Computed values

Ag2Zn in I4/mmm, (100) plane strained biaxially by -1.2%; HSE12s (remark: doubtful); strain energy per atom: 1.164 meV per atom
MgCd2Hg2Se5 in I-4m2, -1.2% uniaxial strain along [110]; MACE-MPA-0 (machine-learned potential); strain energy per atom: 0.278 meV per atom; uniaxial stress σ (positive in tension): -0.243 GPa